Simulation summary

clean TiN (100) facet, dicobalt hexacarbonyl tert-butylacetylene adsorbed on a full inhibitor layer of aniline (bound by aniline → C6H6N* + ½ H2; 4.5 per nm²), less one molecule per cell,, 1.78 nm² supercell
functional: r2SCAN+rVV10
minimum molecule–inhibitor H–H distance: 2.24 Å
precursor Co height relative to the top of the undisturbed layer (highest heavy atom): 2.5 Å
Bader charge of the adsorbate: -0.03 e

amorphous HfO2 surface with an OH density of 6.7 nm⁻², reaction O-H* + InCp → O-In* + CpH (InCp = (cyclopentadienyl)indium) at a full inhibitor layer of (dimethylamino)trimethylsilane (bound by SiMe3(NMe2) + H* → SiC3H9* + C2H7N; 2.5 per nm²), less one molecule per cell,, 1.19 nm² supercell
functional: r2SCAN+rVV10
remark: one patch of a glass that a learned potential made
interatomic distance between the reacting hydrogen and carbon atoms at the transition state: 1.38 Å
interatomic distance between the reacting indium and oxygen atoms at the transition state: 2.47 Å
interatomic distance between the reacting oxygen and hydrogen atoms at the transition state: 1.26 Å
minimum reacting In-C separation at the transition state among 5: 2.86 Å
longest of the 5 reacting In–C distances at the transition state: 4.09 Å

methylated amorphous SiO2 (a model of SiOCH), with 2.8 Si-CH3 and 1.4 OH per nm², reaction O-H* + Cu(dmap)2 → O-Cu(dmap)* + Hdmap (Cu(dmap)2 = bis(1-dimethylamino-2-propoxo)copper), 1.45 nm² cell, gas at 10 Pa
functional: transition-state theory on ωB97M-V//r2SCAN+rVV10
remark: r2SCAN+rVV10 missed its lab check on sticking probabilities; one patch of a glass that a learned potential made; the slab may have a lower form
log10 of the net rate per site in s⁻¹ at 150 °C, for this reaction in the absence of competing ones: 3.6
log10 of the net rate per site in s⁻¹ at 250 °C, for this reaction in the absence of competing ones: 4.1
log10 of the net rate per site in s⁻¹ at 350 °C, for this reaction in the absence of competing ones: 4.0
log10 of the net rate per site in s⁻¹ at 450 °C, for this reaction in the absence of competing ones: 3.9